| Crystal | Case | Theory | Remark | Result |
|---|---|---|---|---|
| TiN (100), bare | reaction LaCp3 → La(C5H5)2* + C5H5* (LaCp3 = tris(cyclopentadienyl)lanthanum) at a full inhibitor layer of butanethiol (bound by BuSH → C4H9S* + ½ H2; 5.6 per nm²), slab cell with a surface area of 1.78 nm² | r2SCAN+rVV10 | not checked against measurements; a surface atom is drawn up, over an unknown barrier; its electronic state is in doubt; the inhibitors move aside, over an unknown barrier; the reference layer relaxed to a lower form; the top may be a constrained point on the way into the layer | TS energy relative to separated reactants 8.17 eV; TS energy on the inhibited surface relative to that on the uninhibited surface, each at its best site 8.94 eV |
| clean W(110) | reaction [C3H5O]* + MoCl5 → Cl* + [C3H5O]MoCl4 at a full inhibitor layer of acetone (bound by acetone → C3H5O* + ½ H2; 4.7 per nm²), 10 Pa gas pressure, 1.48 nm² cell | transition-state theory on r2SCAN+rVV10 | not checked against measurements; each molecule is taken to wait as the bound ion; from a constrained structure, not a true saddle; the adsorbed precursor is ionized, so this holds only at about one per cell; the top may be a constrained point on the way into the layer; with estimated vibrations | activation energy of the reaction from the adsorbed state, from the local Arrhenius slope at 400 °C 1.23 eV; log10 of the prefactor of the reaction from the adsorbed state in s⁻¹ at 400 °C 12.2; log10 of the rate constant from the adsorbed state in s⁻¹ at 400 °C 2.9 |
| amorphous HfO₂ with 6.7 OH/nm² | reaction O-H* + Hf(OiPr)4 → O-Hf(OiPr)3* + iPrOH (Hf(OiPr)4 = tetraisopropoxohafnium) at a full inhibitor layer of bis(dimethylamino)dimethylsilane (bound by SiMe2(NMe2)2 + H* → SiC4H12N* + C2H7N; 1.7 per nm²), less one molecule per cell,, slab cell with a surface area of 1.19 nm² | optB88-vdW//r2SCAN+rVV10 | not checked against measurements; crowded by its periodic images; one patch of a glass that a learned potential made | barrier height measured from the adsorbed state 0.33 eV |
| clean Ru(101̄0) | tetrakis(dimethylamido)hafnium adsorbed on a full inhibitor layer of (dimethylamino)trimethylsilane (bound by SiMe3(NMe2) → SiC5H14N* + ½ H2; 2.2 per nm²), slab cell with a surface area of 0.92 nm² | transition-state theory on r2SCAN+rVV10 | not checked against measurements; crowded by its periodic images; its electronic state is in doubt; r2SCAN+rVV10's magnetism here may be an artefact; the inhibitors move aside, over an unknown barrier; with estimated vibrations | Arrhenius desorption activation energy of the intact molecule at 250 °C 1.00 eV; log10 of the prefactor of molecular desorption in s⁻¹ at 250 °C 19.1; log10 of the first-order rate constant for molecular desorption in s⁻¹ at 150 °C 7.1; log10 of the first-order rate constant for molecular desorption in s⁻¹ at 250 °C 9.4; log10 of the first-order rate constant for molecular desorption in s⁻¹ at 350 °C 11.0 |
| β-phase Si₃N₄ (0001) facet with areal densities [Cl] = 6.0 nm⁻² and [NH] = 6.0 nm⁻² | reaction Cl* + HfCp(NMe2)3 → NMe2* + Hf(C5H5)Cl(NMe2)2 (HfCp(NMe2)3 = (cyclopentadienyl)tris(dimethylamido)hafnium), slab cell with a surface area of 1.50 nm² | HSE06-D3(BJ)//r2SCAN+rVV10 | r2SCAN+rVV10 missed its lab check on barriers | barrier height measured from the adsorbed state 2.73 eV; TS energy relative to separated reactants 2.03 eV |
| clean Co(0001) | dicarbonyl(cyclopentadienyl)cobalt adsorbed on a full inhibitor layer of (dimethylamino)trimethylsilane (bound by SiMe3(NMe2) → SiC5H14N* + ½ H2; 2.0 per nm²), slab cell with a surface area of 1.47 nm² | r2SCAN+rVV10 | - | shortest adsorbate–surface C–Co distance (C of the adsorbate, Co of the surface) 1.92 Å; height of the precursor's Co relative to the undisturbed layer's topmost non-H atom -3.1 Å; net Bader charge on the adsorbed molecule -1.39 e |
| amorphous SiO2 with 4.1 OH per nm² | reaction O-H* + MoO2Cl2 → O-MoO2Cl* + HCl at a full inhibitor layer of (dimethylamino)dimethyl(3,3,3-trifluoropropyl)silane (bound by SiMe2(C2H4CF3)(NMe2) + H* → SiC5H10F3* + C2H7N; 2.1 per nm²), 1.45 nm² cell | rev-vdW-DF2//r2SCAN+rVV10 | not checked against measurements; an unconfirmed saddle; one patch of a glass that a learned potential made; the slab has a lower form | TS energy relative to separated reactants 0.50 eV; barrier height measured from the adsorbed state 0.94 eV |
| amorphous Al₂O₃ with 7.2 OH/nm² | reaction MoF6 → MoF5* + F* at a full inhibitor layer of ethanol (bound by EtOH + OH* → C2H5O* + H2O; 5.4 per nm²), less one molecule per cell,, 10 Pa gas pressure, 1.11 nm² cell | transition-state theory on HSE06-D3(BJ)//r2SCAN+rVV10 | not checked against measurements; one patch of a glass that a learned potential made; other bonds change too; the inhibitors move aside, over an unknown barrier; the product can fall back, so it assumes a further step that takes 1 s; the slab has a lower form; with estimated vibrations | log10 of net reaction events per site per second at 250 °C, disregarding competing reactions -9.4; log10 of net reaction events per site per second at 400 °C, disregarding competing reactions -7.7 |
| clean Cu(110) | reaction Hf(NMe2)4 → C8H23HfN4* + H* (by C-H scission; Hf(NMe2)4 = tetrakis(dimethylamido)hafnium) at a full inhibitor layer of aniline (bound by aniline → C6H6N* + ½ H2; 3.7 per nm²), slab cell with a surface area of 1.08 nm² | r2SCAN+rVV10 | not checked against measurements | TS energy relative to separated reactants 0.39 eV; barrier height measured from the adsorbed state 1.18 eV; reaction energy with the products still adsorbed, referenced to the separated reactants 0.02 eV |
| amorphous MoO₃ with an OH density of 4.1 nm⁻², as a model of native Mo oxide | reaction MoCl5 → MoCl4* + Cl* at a full inhibitor layer of acetic acid (bound by AcOH + OH* → C2H3O2* + H2O; 4.1 per nm²), less one molecule per cell,, slab cell with a surface area of 1.46 nm² | HSE06-D3(BJ)//r2SCAN+rVV10 | not checked against measurements; a structure isn't fully relaxed; from a constrained structure, not a true saddle; its electronic state is in doubt; may be too low, as electrons probably enter the slab's coarsely sampled conduction band; one patch of a glass that a learned potential made; the reference layer relaxed to a lower form | TS energy relative to separated reactants -0.51 eV; TS energy on the inhibited surface relative to that on the uninhibited surface, each at its best site -0.09 eV |
| H/Si(100)-(2×1) (1 H per dimer atom) vs a-SiO₂ (OH density 4.1 nm⁻²) | initial uptake of bis(cyclopentadienyl)nickel with no inhibitor, precursor pressure of 10 Pa | transition-state theory on rev-vdW-DF2//r2SCAN+rVV10 (no better than guessing on published processes) | this method missed its lab check on sticking probabilities; first steps on ideal surfaces, not a film's selectivity; one patch of a glass that a learned potential made; the slab has a lower form; this approach missed its lab check on selectivity | log10 of the ratio of the uptake rate on H-terminated Si to that on SiO₂ at 150 °C -1.8; log10 of the ratio of the uptake rate on H-terminated Si to that on SiO₂ at 250 °C -1.6; log10 of the ratio of the uptake rate on H-terminated Si to that on SiO₂ at 350 °C -1.5 |
| amorphous InGaZnO₄ with 6.9 OH/nm² | reaction O-H* + MoOCl4 → O-MoOCl3* + HCl, slab cell with a surface area of 1.16 nm² | optB88-vdW//r2SCAN+rVV10 | not checked against measurements; one patch of a glass that a learned potential made; other bonds change too; the slab has a lower form | overall energy change of reaction from isolated reactants to isolated products -1.39 eV |
| H-passivated Si(110) with a single H bonded to every outermost Si atom | Ge2H6 adsorbed, slab cell with a surface area of 1.25 nm² | r2SCAN+rVV10 | - | adsorption-induced change in cell dipole moment, positive with the positive end outward 0.00 e Å; zero-point vibrational energy correction to E_ads 0.01 eV; entropy of adsorption in the harmonic approximation at 250 °C and 1 bar -139 J/(mol K) |
| amorphous TiO₂ with 4.1 OH/nm² after ruthenocene reacts as O-H* + RuCp2 → O-Ru(C₅H₅)* + CpH | reaction Ru(C5H5)* + H2 → RuH(C5H5)* + H* (with that H on an atom that held the fragment), 10 Pa gas pressure, 1.46 nm² cell | transition-state theory on HSE06-D3(BJ)//r2SCAN+rVV10 | not checked against measurements; a lower path may exist; includes a rearrangement of the surface; one patch of a glass that a learned potential made | activation energy of the reaction from the adsorbed state, from the local Arrhenius slope at 250 °C 1.14 eV; log10 of the rate constant from the adsorbed state in s⁻¹ at 250 °C 1.9; log10 of the one-way (forward) rate per site in s⁻¹ at 250 °C, with no reverse reaction -5.4 |
| non-crystalline RuO₂ skin on Ru(0001) carrying 3.8 OH groups per nm² (native oxide of ruthenium, modelled) | reaction O-H* + Ru(tmm)(CO)3 → O-Ru(CO)3(tmm·H)* (Ru(tmm)(CO)3 = tricarbonyl(trimethylenemethane)ruthenium) at a full inhibitor layer of acetylacetone (enol) (bound by Hacac + OH* → C5H7O2* + H2O; 2.5 per nm²), slab cell with a surface area of 1.57 nm² | r2SCAN+rVV10 | one patch of a glass that a learned potential made | H–C distance between the reacting atoms in the transition state 1.40 Å; Ru–O distance between the reacting atoms in the transition state 2.26 Å; O–H distance between the reacting atoms in the transition state 1.29 Å; Ru–C distance between the reacting atoms in the transition state 2.46 Å |
| amorphous Ta₂O₅ with 4.7 OH/nm² | reaction O-H* + Ru(cymene)(chd) → O-Ru(cymene)(chd·H)* (Ru(cymene)(chd) = (1,3-cyclohexadiene)(p-cymene)ruthenium), 10 Pa gas pressure, 1.27 nm² cell | transition-state theory on HSE06-D3(BJ)//r2SCAN+rVV10 | r2SCAN+rVV10 missed its lab check on sticking probabilities; a lower path may exist; one patch of a glass that a learned potential made; other bonds change too; the slab has a lower form | log10(k_−1/s⁻¹) for the reverse step at 250 °C 9.8 |
| clean Pt(111) | reaction C6H17N2Si* → CH2* + C5H15N2Si* at a full inhibitor layer of bis(dimethylamino)dimethylsilane (bound by SiMe2(NMe2)2 → SiC6H17N2* + ½ H2; 1.2 per nm²), slab cell with a surface area of 1.67 nm² | rev-vdW-DF2//r2SCAN+rVV10 | r2SCAN+rVV10 missed its lab check on layers' densities and losses; the products may lie far above their lowest places | ΔE_rxn to the adsorbed products 0.03 eV |
| clean Mo(110) | reaction [C4H9S]* + MoCp2H2 → H* + [C4H9S]MoH(C5H5)2 (MoCp2H2 = bis(cyclopentadienyl)dihydridomolybdenum) at a full inhibitor layer of butanethiol (bound by BuSH → C4H9S* + ½ H2; 5.9 per nm²), 10 Pa gas pressure, 1.54 nm² cell | transition-state theory on r2SCAN+rVV10 | not checked against measurements; a higher saddle may lie on the way; from a constrained structure, not a true saddle; the top may be a constrained point on the way into the layer; with estimated vibrations | log10 of net reaction events per site per second at 150 °C, disregarding competing reactions -54.3; log10 of net reaction events per site per second at 250 °C, disregarding competing reactions -44.2; log10 of net reaction events per site per second at 350 °C, disregarding competing reactions -37.2 |
| wurtzite ZnO(0001) surface hydroxylated with 5.6 OH/nm² at bridging sites | reaction O-[C3H9Si]* + Hf(NMe2)4 → O-Hf(NMe2)3* + [C3H9Si]NMe2 (Hf(NMe2)4 = tetrakis(dimethylamido)hafnium) at a full inhibitor layer of (dimethylamino)trimethylsilane (bound by SiMe3(NMe2) + H* → SiC3H9* + C2H7N; 2.8 per nm²), less one molecule per cell,, slab cell with a surface area of 1.44 nm² | rev-vdW-DF2//r2SCAN+rVV10 | not checked against measurements; an unconfirmed saddle; the polar slab has an unscreened field | TS energy relative to separated reactants 0.14 eV; barrier height measured from the adsorbed state 1.41 eV |
| hexagonal La₂O₃(0001) surface with a hydroxyl density of 10.0 OH/nm² | reaction O-H* + Ru(tmm)(CO)3 → O-Ru(CO)3(tmm·H)* (Ru(tmm)(CO)3 = tricarbonyl(trimethylenemethane)ruthenium), slab cell with a surface area of 1.20 nm² | rev-vdW-DF2//r2SCAN+rVV10 | r2SCAN+rVV10 missed its lab check on barriers; the saddle may be that of another motion; the slab has a lower form; the surface has many forms, and lower ones may exist | TS energy relative to separated reactants 0.36 eV |
| 4H-SiC(0001), with one OH on each top Si atom | reaction O-H* + HfCp(NMe2)3 → O-Hf(NMe2)3* + CpH (HfCp(NMe2)3 = (cyclopentadienyl)tris(dimethylamido)hafnium), 0.98 nm² cell | optB88-vdW//r2SCAN+rVV10 | not checked against measurements; on the hexagonally stacked one of this polytype's two terraces; other bonds change too | overall energy change of reaction from isolated reactants to isolated products -1.31 eV |
| clean CoSi₂(111) whose top three atomic planes are Si, Co and Si, in that order | reaction MoCl5 → MoCl4* + Cl* at a full inhibitor layer of butanethiol (bound by BuSH → C4H9S* + H*; 3.6 per nm²), slab cell with a surface area of 1.10 nm² | r2SCAN+rVV10 | not checked against measurements; a product has no bond to the surface, and might desorb | reaction energy with the products still adsorbed, referenced to the separated reactants -1.70 eV |